Q: What does CHGNet 0.3.0 (machine-learned potential) give for ordered Hf₀.₅Ti₀.₅O₂ [Pmmm, #47] (uniaxial [100] strain of -3.6%, laterally clamped)?
A: The total energy per atom referenced to zero strain is 20.91 meV/atom and the σ (uniaxial, tension positive) is -16.17 GPa.

Q: What does MACE-MPA-0 (machine-learned potential) give for MgCdGa4O8 [F-43m] (+2% uniaxial strain along [110], other dimensions held)?
A: The total energy per atom referenced to zero strain is 3.546 meV/atom and the σ (uniaxial, tension positive) is 4.933 GPa.

Q: What does PET-OMat-S+D3(BJ) (machine-learned potential) give for an atomically thin sheet of Bi₂Te₃ (in-plane ε_xx = ε_yy = -0.5%)?
A: The total energy per atom referenced to zero strain is 0.308 meV/atom and the mean in-plane 2D stress (positive = tensile) is -0.302 N/m.

Q: What does PET-OMAD-S (machine-learned potential) give for Cu6ZnGe [P-6m2] (+0.8% biaxial strain in the (0001) plane)?
A: The total energy per atom referenced to zero strain is 1.083 meV/atom and the average in-plane stress (σ_xx + σ_yy)/2 (tensile > 0) is 1.851 GPa.

Q: What does MACE-MPA-0 (machine-learned potential) give for 39R-SiC (under biaxial strain of +1.5% in the (11-20) plane)?
A: The total energy per atom referenced to zero strain is 7.475 meV/atom and the average in-plane stress (σ_xx + σ_yy)/2 (tensile > 0) is 7.431 GPa.

Q: What does PET-OMat-S (machine-learned potential) give for La₅Si₅I₃ [C2/m, #12] (-3% biaxial strain parallel to (001), zero out-of-plane strain)?
A: The total energy per atom referenced to zero strain is 18.44 meV/atom and the average in-plane stress (σ_xx + σ_yy)/2 (tensile > 0) is -3.590 GPa.

Q: What does GFN1-xTB (tight binding) give for CoNiSi4 [P4/mmm] (-3% biaxial strain in the (001) plane)?
A: The total energy per atom referenced to zero strain is 7.526 meV/atom and the average in-plane stress (σ_xx + σ_yy)/2 (tensile > 0) is -1.465 GPa.

Q: What does MACE-MPA-0 (machine-learned potential) give for NiCu₅Al₂ [R-3m, #166] (under biaxial strain of -1% in the (11-20) plane)?
A: The total energy per atom referenced to zero strain is 2.241 meV/atom and the average in-plane stress (σ_xx + σ_yy)/2 (tensile > 0) is -2.998 GPa.

Q: What does GGA-PBE give for SrTiO₃ [Imma, #74] (under biaxial strain of -1.6% in the (001) plane)?
A: The total energy per atom referenced to zero strain is 7.025 meV/atom and the average in-plane stress (σ_xx + σ_yy)/2 (tensile > 0) is -5.619 GPa.

Q: What does GGA-PBEsol give for MgGeN₂ [P3m1, #156] (under biaxial strain of -2.25% in the (0001) plane)?
A: The total energy per atom referenced to zero strain is 13.59 meV/atom and the average in-plane stress (σ_xx + σ_yy)/2 (tensile > 0) is -7.931 GPa.

Q: What does GGA-PBE give for InN (under biaxial strain of +1.2% in the (0001) plane)?
A: The total energy per atom referenced to zero strain is 3.168 meV/atom and the average in-plane stress (σ_xx + σ_yy)/2 (tensile > 0) is 2.726 GPa.

Q: What does r²SCAN give for MgTiS₃ [P1, #1] (sheared by +0.75% between the [100] and [010] axes)?
A: The total energy per atom referenced to zero strain is 0.115 meV/atom and the shearing stress (τ) is 0.199 GPa.

Task: estimate the rigid-ion Morse (force field) result for MgZn2O3 [Cm] (+0.8% biaxial strain in the (001) plane).
Answer: total energy per atom referenced to zero strain 0.722 meV/atom and average in-plane stress (σ_xx + σ_yy)/2 (tensile > 0) 1.200 GPa

Q: What does PET-OMat-S (machine-learned potential) give for PtPdGeSi [P2₁/m, #11] (under biaxial strain of +0.5% in the (001) plane)?
A: The total energy per atom referenced to zero strain is 0.472 meV/atom and the average in-plane stress (σ_xx + σ_yy)/2 (tensile > 0) is 0.943 GPa.

Q: What does GFN1-xTB (tight binding) give for SnSi4Ge11 [Pm] (+2% biaxial strain in the (010) plane, other dimensions held)?
A: The total energy per atom referenced to zero strain is 9.537 meV/atom and the average in-plane stress (σ_xx + σ_yy)/2 (tensile > 0) is 2.993 GPa.

Q: What does PET-MAD-S 1.6 (machine-learned potential) give for NaBiS₂ [I4₁/amd, #141] (under biaxial strain of -2% in the (001) plane)?
A: The total energy per atom referenced to zero strain is 9.746 meV/atom and the average in-plane stress (σ_xx + σ_yy)/2 (tensile > 0) is -3.491 GPa.

Task: estimate the PET-OMat-S+D3(BJ) (machine-learned potential) result for Si₃As₃N [P6₃/m, #176] (+3% biaxial strain parallel to (0001), zero out-of-plane strain).
Answer: total energy per atom referenced to zero strain 15.97 meV/atom and average in-plane stress (σ_xx + σ_yy)/2 (tensile > 0) 4.062 GPa

Task: estimate the GGA-PBE result for Mg2SnGeO6 [R3] (+2% uniaxial strain along [11-20]).
Answer: total energy per atom referenced to zero strain 3.212 meV/atom and σ (uniaxial, tension positive) 4.862 GPa

Q: What does GGA-PBEsol give for Ba₂BiSbO₆ [R-3, #148] (under biaxial strain of +1.6% in the (10-10) plane)?
A: The total energy per atom referenced to zero strain is 1.945 meV/atom and the average in-plane stress (σ_xx + σ_yy)/2 (tensile > 0) is 2.078 GPa.

Task: estimate the SevenNet-l3i5 (machine-learned potential) result for NiW [P4/mmm, #123] (sheared by +2.4% between the [100] and [001] axes).
Answer: total energy per atom referenced to zero strain 3.576 meV/atom and shearing stress (τ) 3.603 GPa

Task: estimate the GGA-PBE result for GeSn5N8 [Pm] (+1.5% shear strain between [001] and [010]) (remark: doubtful: the cell may not be fully relaxed).
Answer: total energy per atom referenced to zero strain 0.370 meV/atom and shearing stress (τ) 0.465 GPa

Q: What does DFT-LDA give for Sn₂PtS₅Se [P3m1, #156] (+1% strain applied along the [0001] axis) (remark: doubtful: it includes the strain energy of another functional's geometry)?
A: The total energy per atom referenced to zero strain is 0.760 meV/atom.

Task: estimate the MACE-MPA-0 (machine-learned potential) result for Ti₃CN₂ [Immm, #71] (under biaxial strain of +1.2% in the (010) plane).
Answer: total energy per atom referenced to zero strain 5.442 meV/atom and average in-plane stress (σ_xx + σ_yy)/2 (tensile > 0) 7.271 GPa

Q: What does vdW-DF-C09 give for ordered Mg₀.₅Hg₀.₅Se [R3m, #160] (under biaxial strain of -1.6% in the (0001) plane)?
A: The total energy per atom referenced to zero strain is 3.343 meV/atom and the average in-plane stress (σ_xx + σ_yy)/2 (tensile > 0) is -1.210 GPa.

Q: What does PET-OMat-S (machine-learned potential) give for Pt₆PbSb [P4/mmm, #123] (+0.75% strain applied along the [110] axis)?
A: The total energy per atom referenced to zero strain is 0.199 meV/atom and the σ (uniaxial, tension positive) is 0.427 GPa.

Q: What does PET-OMat-S (machine-learned potential) give for monoclinic Nb₆C₅ (-1.2% strain applied along the [100] axis)?
A: The total energy per atom referenced to zero strain is 1.874 meV/atom and the σ (uniaxial, tension positive) is -4.028 GPa.

Task: estimate the CHGNet 0.3.0 (machine-learned potential) result for W₆MoN₇ [P-6m2, #187] (+3% biaxial strain parallel to (11-20), zero out-of-plane strain).
Answer: total energy per atom referenced to zero strain 40.48 meV/atom and average in-plane stress (σ_xx + σ_yy)/2 (tensile > 0) 16.87 GPa

Task: estimate the PET-MAD-S 1.6 (machine-learned potential) result for β-NaS [P63/mmc] (+3% biaxial strain in the (11-20) plane, other dimensions held).
Answer: total energy per atom referenced to zero strain 7.867 meV/atom and average in-plane stress (σ_xx + σ_yy)/2 (tensile > 0) 1.753 GPa

Task: estimate the GGA-PBEsol result for CdIn2O4 [Imma] (+0.75% biaxial strain in the (001) plane).
Answer: total energy per atom referenced to zero strain 0.558 meV/atom and average in-plane stress (σ_xx + σ_yy)/2 (tensile > 0) 0.972 GPa

Q: What does PET-OMAD-S (machine-learned potential) give for ordered Mg₀.₆Zn₀.₄O [C2/m, #12] (+1.6% biaxial strain parallel to (001), zero out-of-plane strain)?
A: The total energy per atom referenced to zero strain is 5.542 meV/atom and the average in-plane stress (σ_xx + σ_yy)/2 (tensile > 0) is 5.538 GPa.

Q: What does PET-OMat-S (machine-learned potential) give for beta-Ga₂O₃ (+1.5% strain applied along the [100] axis)?
A: The total energy per atom referenced to zero strain is 1.086 meV/atom and the σ (uniaxial, tension positive) is 2.098 GPa.

Task: estimate the PET-OMAD-S (machine-learned potential) result for Sr2AsH [P4/mmm] (-3% biaxial strain in the (001) plane).
Answer: total energy per atom referenced to zero strain 15.65 meV/atom and average in-plane stress (σ_xx + σ_yy)/2 (tensile > 0) -3.428 GPa